First-principles data

Crystal	System	Method	Remark	Initial-state ⟨EB(defect) − EB(no defect)⟩ for the O 1s level of the same atoms [eV]
low-density amorphous InGaZnO4 (4.75 g/cm³)	13 O atoms (those within 4 Å of the defect) at an O vacancy holding one H (charge +1; as H on metal; the missing O was bonded to 2 In and 1 Ga; nearest metals Ga at 1.8 Å, In at 2.3 Å, In at 2.4 Å, Ga at 3.3 Å and Zn at 3.4 Å)	r2SCAN meta-GGA	not checked against measurements; a learned potential made the glass; without the cell's charged background, about 0.2 eV higher per unit of positive charge	0.25